## diamond cubic silicon [Fd-3m], S substitutional neighboring a S substitutional, charge +1, spin 1/2, about D3d symmetry, nucleus: Si with 4 Si at 2.35 to 2.36 Å, 4.47 Å from the atom with the most spin, mean of 6 alike
PBEsol on HSE06 geometries results
remark: probably depends on the cell's size; sensitive to the k-mesh; rough, as it's sensitive to the k-mesh; the isotropic part lacks core polarization
Fermi-contact hyperfine coupling a for silicon-29: -9.85 MHz
anisotropic ²⁹Si hyperfine constant b (A∥ = a + 2b): 0.03 MHz

## zinc-blende Si0.5Ge0.5, Si-site Ir, an ordered alloy, charge 0, spin 1/2, about C3v symmetry, nucleus: Si with 4 Ge at 2.40 Å, 7.78 Å from the atom with the most spin, mean of 3 alike
r²SCAN on HSE06 geometries results
remark: rough, as it's sensitive to the k-mesh; the isotropic part lacks core polarization
Fermi-contact hyperfine coupling a for silicon-29: -7.33 MHz
anisotropic ²⁹Si hyperfine constant b (A∥ = a + 2b): -1.37 MHz

## 4H-silicon carbide, Si-site Pd, 4H polytype, charge +1, spin 1/2, on the hexagonal site of Si, about C3v symmetry, nucleus: Si with 4 C at 1.88 to 1.89 Å, 4.63 Å from the atom with the most spin, mean of 3 alike
PBEsol on HSE06 geometries results
remark: the isotropic part lacks core polarization
Fermi-contact hyperfine coupling a for silicon-29: -3.51 MHz
anisotropic ²⁹Si hyperfine constant b (A∥ = a + 2b): -0.70 MHz

## beta-silicon nitride [P63/m], Si-site Cd, charge 0, spin 1, about Cs symmetry, nucleus: Si with 4 N at 1.72 to 1.73 Å, 1.73 Å from the atom with the most spin
HSE06 hybrid DFT results
remark: the isotropic part lacks core polarization
Fermi-contact hyperfine coupling a for silicon-29: 14.3 MHz
anisotropic ²⁹Si hyperfine constant b (A∥ = a + 2b): -0.16 MHz

## zircon (ZrSiO4), O vacancy neighboring the O vacancy, charge -3, spin 1/2, about C1 symmetry, nucleus: Si with 3 O at 1.70 to 1.73 Å, 2.75 Å from the atom with the most spin
r²SCAN on HSE06 geometries results
remark: the isotropic part lacks core polarization
Fermi-contact hyperfine coupling a for silicon-29: 54.0 MHz
anisotropic ²⁹Si hyperfine constant b (A∥ = a + 2b): -7.77 MHz

## sinoite (disilicon dinitride oxide), Si-site Co, charge -1, spin 2, about C1 symmetry, nucleus: Si with 1 O at 1.63 Å and 3 N at 1.68 to 1.74 Å, 3.06 Å from the atom with the most spin
DD-PBE0 on HSE06 geometries results
remark: the isotropic part lacks core polarization
Fermi-contact hyperfine coupling a for silicon-29: -1.98 MHz
anisotropic ²⁹Si hyperfine constant b (A∥ = a + 2b): -0.57 MHz